Simulation summary

amorphous Ga2O3, Ga atom (neighbours O at 1.87, 1.93 and 1.96 Å; nearest metal Ga at 3.16 Å; 1.71 Å from the defect) with the most spin in its sphere at an O vacancy (charge +1; the missing O was bonded to 3 Ga; nearest metals Ga at 1.7 Å, Ga at 2.5 Å, Ga at 2.6 Å, Ga at 3.6 Å and Ga at 3.6 Å)
functional: DFT-r2SCAN
remark: not checked against measurements; a learned potential made the glass; this method's Ga and In couplings were 30 to 70% too small in two measured radicals; the isotropic part lacks core polarization; this form is never the stable one in HSE06
isotropic ⁶⁹Ga hyperfine coupling: 4381 MHz
principal ⁶⁹Ga hyperfine value (smallest in size): 4305 MHz
principal ⁶⁹Ga hyperfine value (middle in size): 4306 MHz
principal ⁶⁹Ga hyperfine value (largest in size): 4534 MHz

amorphous InGaZnO4 (a-InGaZnO4), Ga atom (neighbours O at 1.82, 1.85, 1.87 and 1.91 Å; nearest metal Ga at 3.04 Å; 4.22 Å from the defect) at an O vacancy (charge +1; the missing O was bonded to 1 In and 2 Ga; nearest metals Ga at 2.2 Å, In at 2.3 Å, Ga at 2.9 Å, In at 2.9 Å and Zn at 3.6 Å)
functional: HSE06 on r²SCAN geometries
remark: not checked against measurements; a learned potential made the glass; this method's Ga and In couplings were 30 to 70% too small in two measured radicals; the isotropic part lacks core polarization; this form is never the stable one in HSE06
isotropic ⁶⁹Ga hyperfine coupling: 47.4 MHz
principal ⁶⁹Ga hyperfine value (smallest in size): 44.5 MHz
principal ⁶⁹Ga hyperfine value (middle in size): 44.7 MHz
principal ⁶⁹Ga hyperfine value (largest in size): 53.0 MHz

a-InGaZnO (In:Ga:Zn = 1:3:2), Ga atom (neighbours O at 1.87, 1.87, 1.92, 2.02 and 2.21 Å; nearest metal Zn at 2.91 Å; 2.2 Å from the defect) at interstitial H (charge 0; as H on metal; nearest metals Zn at 1.9 Å, In at 2.2 Å, Ga at 2.2 Å, Ga at 3.1 Å and Ga at 3.3 Å)
functional: HSE06 on r²SCAN geometries
remark: a learned potential made the glass; the structure isn't a minimum in HSE06; this method's Ga and In couplings were 30 to 70% too small in two measured radicals; the isotropic part lacks core polarization; this form is never the stable one in HSE06
isotropic ⁶⁹Ga hyperfine coupling: -121 MHz
principal ⁶⁹Ga hyperfine value (smallest in size): -119 MHz
principal ⁶⁹Ga hyperfine value (middle in size): -121 MHz
principal ⁶⁹Ga hyperfine value (largest in size): -124 MHz

amorphous In-Ga-O with In:Ga = 1:5, Ga atom (neighbours O at 1.81, 1.84, 2.01 and 2.04 Å; nearest metal Ga at 2.82 Å; 3.49 Å from the defect) at an O vacancy (charge +1; the missing O was bonded to 3 Ga; nearest metals Ga at 1.5 Å, Ga at 1.9 Å, Ga at 2.1 Å, Ga at 3.2 Å and Ga at 3.5 Å)
functional: DFT-r2SCAN
remark: not checked against measurements; a learned potential made the glass; this method's Ga and In couplings were 30 to 70% too small in two measured radicals; the isotropic part lacks core polarization; this form is never the stable one in HSE06
isotropic ⁶⁹Ga hyperfine coupling: 105 MHz
principal ⁶⁹Ga hyperfine value (smallest in size): 99.0 MHz
principal ⁶⁹Ga hyperfine value (middle in size): 99.0 MHz
principal ⁶⁹Ga hyperfine value (largest in size): 115 MHz